Simulation summary

* Co_2 on the α-cristobalite SiO2(101) surface, surface Cl concentration 4.9 nm⁻², lowest form found, unreacted with the surface: r2SCAN+rVV10 (remark: this method missed its lab check; rests on an intact structure that is metastable against reacting with the surface; the flat form may be barely stable, or a saddle) cluster binding energy per atom with respect to atoms in vacuum (> 0 if bound) 1.42 eV
* HfO2 (polar orthorhombic Pca2₁) doped with Sc on 6.25% of the cation sublattice and charge-balanced by vacancies on 1.56% of O sites, (111) film at -2% biaxial strain, one quasi-random Hf30Sc2O63 cell, lowest unconstrained path found for polarization reversal in 32 formula units: LDA (remark: not checked against measurements) polarization switching barrier 32.6 meV per formula unit
* BF3/GaN(0001) with NH2 and NH3 on the top-layer Ga atoms in a 3:1 ratio, coverage 0.95 per nm², intact: r2SCAN+rVV10 (remark: the slab has an unscreened polarization field) E_def(surface) 0.81 eV, adsorbate deformation energy 1.73 eV, adsorbate-slab interaction energy, excluding deformation energies -3.76 eV, nonlocal dispersion component of E_ads -0.21 eV, change in zero-point energy upon adsorption 0.03 eV, highest harmonic wavenumber of the adsorbate 1125 cm⁻¹
* bare α-Al2O3 (0001) substrate, Cl atom (in BCl2; bonded to B) of the adsorbed product of the step BCl3 → BCl2* + Cl*, coverage 0.73 per nm²: r2SCAN ΔSCF on r2SCAN+rVV10 geometries (remark: its lab check passed, but had no case like this; the product may have lower forms) Cl 2p3/2 BE (vs. E_vac of the adsorbate-free surface, one-point calibration to experiment) 206.79 eV